Computed values

Calculations on a (100)-oriented film of MnAl (thickness ≈ 8 Å, indices referred to the ordered cell, Ga substituted for the outermost Al) with MS-PBEl yield a density of states within about 0.2 eV of the Fermi level of 0.592 states/eV per atom, a spin polarisation near the Fermi level of -31.63 % and a largest spin moment on one atom of 3.265 μB.